We ran PBE+D3(BJ) on Sn$_{2}$GeSSe$_{5}$ (Cm) and found that its heat of formation is -0.31 eV atom⁻¹.

We ran r²SCAN+D3(BJ) on MgZnCdO$_{3}$ (Cm) and found that its heat of formation is -1.87 eV atom⁻¹.